Formula	Space group	Case	Functional	Remark	Result
InCrGaF6	C2, No. 5	In_i⁰ center, 27-atom cell	DD-RSH-CAM	-	computed widest gap near the Fermi level 3.688 eV; computed gap between filled and empty levels 3.688 eV; net spin moment of the cell 11 μB; largest spin moment on one atom 3.358 μB
Pt2Ni3Al5 (110)	P4/mmm, No. 123	8.3 Å film	HISS	-	density of states within about 0.2 eV of the Fermi level 0.285 states/eV per atom
MoVS2Se2	Pm, No. 6	Va_Se⁰ center (site 3 of 4), 24-atom cell, from the pure elements	PET-OMat-S (machine-learned potential)	doubtful: it includes the strain energy of another functional's geometry	formation energy 1.7 eV
half-Heusler TaCoSn	-	-	PET-OMat-S (machine-learned potential)	-	formation energy -0.3 eV per atom
CaRhN	P42/mmc, No. 131	C_i⁰ center, 24-atom cell, from the pure elements	DFT-PBEsol	-	formation energy 1.7 eV
La2CuSi2	C2/m	Sn substituting for Si (3-fold site), 1 in 12	DFT-PBEsol	-	substitution energy 0.4 eV
Pd5Al2	C2/c	-	PET-MAD-S 1.6 (machine-learned potential)	-	lowest optical phonon at the zone centre (negative if imaginary) 54.26 cm⁻¹
ScPdIn2 (110)	C2/m, No. 12	6.7 Å film	DFT-r2SCAN	-	work function 4.1 eV
SnTeS4	Pmn21	sheet, 2 layers	TASK	-	ionization energy 6.1 eV
Pd3CuZn	Cmcm, No. 63	-	DFT-PBEsol	-	shear modulus (Hill average) 54.70 GPa; Young's modulus (Hill average) 149.1 GPa; Poisson's ratio (Hill average) 0.363; longitudinal speed of sound in a polycrystal 4.815 km/s; transverse speed of sound in a polycrystal 2.233 km/s; elastic Debye temperature 313.9 K
TiSi2-type RuAl2	-	In_Ru center, 1 in 8	optB86b-vdW	doubtful: it includes the strain energy of another functional's geometry	substitution energy 4.8 eV
Mn5Si3-type Y5Si3	-	-	DFT-PBEsol	-	density of states within about 0.4 eV of the Fermi level 0.677 states/eV per atom